BaIrNiAs2 in I-4m2 by DFT-r2SCAN → lattice parameter a 4.053 angstrom, lattice parameter c 12.74 angstrom, D_calc 8.538 g/cc, average nearest-neighbor distance ⟨dNN⟩ 2.614 angstrom, shortest interatomic distance 2.410 angstrom
Ag2ZnSiO4 in Pc, Be_{Zn} defect, 1 out of 4 by r2SCAN+D3(BJ)-ATM (remark: doubtful: it includes the strain energy of another functional's geometry) → substitution energy E_sub -2.51 eV
Ti5In in Amm2, (010) surface, film 8.8 angstroms in thickness by DFT-r2SCAN → γ_surf 1.80 J m-2
rutile germanium dioxide, Pb_{Ge} defect, 1 out of 8 by SOGGA → substitution energy E_sub 3.91 eV
In4PAs2Sb in I-4, Si_{As} defect (site 2 of 2), 1 out of 8 by DFT-r2SCAN → calculated largest spacing between adjacent energy levels near the Fermi level 0.224 eV, calculated energy gap between occupied and unoccupied states 0.000 eV
TiMnGaC in P-6m2, neutral V_{Ti} defect, vs. pure elements, 32 atoms/cell by DFT-r2SCAN → E_form 3.60 eV
Sn2InSbTe5 in P21 by rVV10 → cell volume per atom 34.5 Å3/atom
HfRuNiSi2 in I-4m2, (100) surface, film 3.8 angstroms in thickness by DFT-HSE06 (remark: doubtful: it includes the strain energy of another functional's geometry) → γ_surf 2.15 J m-2
L10 VRh, Ni_{Rh} defect, 1 out of 16 by DFT-PBEsol → substitution energy E_sub 0.35 eV
HfCoAl2 in P4/mmm, Ti_{Hf} defect, 1 out of 8 by optB86b-vdW (remark: doubtful) → total magnetization of the cell 2.828 μ_B
VRuRhZn in F-43m, (110) surface, film 8.4 angstroms in thickness by r2SCAN+SOC → average DOS within approximately ±0.2 eV of the Fermi level 0.674 states/eV per atom
L12 CrPt3 in Pm-3m, Ca_{Cr} defect, 1 out of 8 by r2SCAN+rVV10 → average DOS within approximately ±0.4 eV of the Fermi level 1.081 states/eV per atom, spin polarization P close to the Fermi level 44.86 %, maximum local spin moment 3.161 μ_B
Sr2Zn3O5, film, in (010) orientation,, thickness ≈ 8 Å, indices referred to the ordered cell, Hg substituted for the outermost Zn by DFT-PBEsol → ionization potential 4.55 eV
V3Ru in Fm-3m, (110) surface, 10.4 Å film by HISS → calculated Eg 0.00 eV
Lu4Hf3O12 in P-1, (110) surface, film 7.8 angstroms in thickness by DFT-PBEsol → γ_surf 1.28 J m-2
TiHf2C2N in P3m1, P substituting for C (next to 3 Hf and 3 Ti), 1 in 8 by DFT-PBEsol → substitution energy E_sub 0.82 eV
Nb8Pd, film, in (001) orientation,, thickness ≈ 14 Å, indexed as {110} in the underlying cubic cell, Ta substituted for the outermost Nb by HISS+SOC → average DOS within approximately ±0.2 eV of the Fermi level 0.820 states/eV per atom
LiSrBi in Pnma, (100) surface, film 8.1 angstroms in thickness by DFT-HSE06 (remark: doubtful: the cells may differ in a second way, such as a distortion that only some of them made, so their differences needn't come from the stated change) → calculated smallest direct gap 0.867 eV
HgSb2 in P-3m1, Bi_{Sb} defect, 16.7% Bi-doped by DFT-PBEsol → average DOS within approximately ±0.4 eV of the Fermi level 0.372 states/eV per atom
A15 Cr3Rh by vdW-DF3-opt2 → average DOS within approximately ±0.4 eV of the Fermi level 1.438 states/eV per atom
MnPtSe2S2 in P2/m by SCAN+rVV10 (remark: not the ground state) → heat of formation -0.61 eV per atom
HfCu4Zn4 in I4/mmm, Li_{Zn} defect, 1 out of 12 by DFT-HSE06 → substitution energy E_sub -0.17 eV
In4SbSe3 in I4/mmm by DFT-PBEsol → bulk modulus B0 59 GPa
GaSF, sheet by DFT-r2SCAN → electron affinity 4.46 eV
AgZnTe2 in I-42d, (110) surface, 8.8 Å film by DFT-HSE06 (remark: doubtful: it includes the strain energy of another functional's geometry) → γ_surf 0.25 J m-2
ScAgSn in P-6m2, (11-20) surface, 7.0 Å film by DFT-PBEsol → electron work function 4.23 eV
Zr3Pd4Sb4 in I-42m, neutral V_{Sb} defect (site 1 of 2), vs. pure elements, 33 atoms/cell by r2SCAN+D3(BJ) (remark: doubtful: it includes the strain energy of another functional's geometry) → E_form 4.95 eV
epsilon-InSe in P-6m2, Au substituting for Se (site 1 of 2), 1 in 16 by vdW-DF2 → substitution energy E_sub 1.38 eV
Co2Ag3Cu3 in C2/m by DFT-PBEsol → cell volume per atom 13.3 Å3/atom
InGa3Al4N8 in P1, neutral In_{i} defect, supercell of 32 atoms by DFT-r2SCAN (remark: doubtful: the result may have an error that comes from the set-up or the analysis) → maximum host-atom displacement 3.968 angstrom
TaNb2WS8 in Imm2, neutral Ta-on-Nb antisite, 24-atom cell by r2SCAN+D3(BJ) → average nearest-neighbor outward relaxation at the defect site -0.010 angstrom, maximum host-atom displacement 0.066 angstrom
CdHgSeTe in Pmc21, (010) surface, 7.7 Å film by DFT-PBEsol → calculated Eg 0.83 eV